Calculations on trigonal SrMgZnSb₂O₈ (P3) with r2SCAN yield a heat of formation of -1.97 eV/atom.
Calculations on tetragonal AgZnVO₄ (I4̄) with mBEEF (remark: doubtful: it includes the strain energy of another functional's geometry) yield a heat of formation of -1.83 eV/atom.